Q: What does r²SCAN+rVV10 give for HCHO adsorbed on OH-terminated amorphous Al₂O₃ (7.2 OH nm⁻²) (coverage 0.90 per nm², intact) (remark: one small patch, and a learned potential made the glass; the surface is metastable, as it has a lower form; at best metastable, as a reacted form is lower in r2SCAN+rVV10)?
A: The shortest bond from adsorbate O to surface Al is 2.02 angstrom, the largest adsorption-induced change in C-O bond length is 0.020 angstrom and the largest adsorption-induced change in C-H bond length is -0.011 angstrom.